Crystal, Space group, Functional, Aggregate shear-wave velocity VS [km s⁻¹], Debye temperature from elastic constants [K]
Cs2HgIBr3, "Immm, #71", DFT-PBEsol, 0.993, 96.25
Cs2TeBr4I2, "I4/mmm, #139", DFT-PBEsol, 1.133, 111.3
RbK2H3, Immm, DFT-PBEsol, 1.713, 196.2
B4AsP3, "P6_3mc, #186", PET-MAD-S 1.6 (machine-learned potential), 6.417, 912.0
lithium silver selenide (LiAgSe), "Cmme, #67", DFT-PBEsol, 1.127, 137.7
CaPb2Br5Cl, "Cm, #8", rVV10, 1.339, 139.5
intermetallic Pd9AgAu2, "P-3m1, #164", PET-OMat-S (machine-learned potential), 1.818, 243.0
intermetallic Ti4Al3Ag, "I4/mmm, #139", EAM (force field), 2.208, 284.1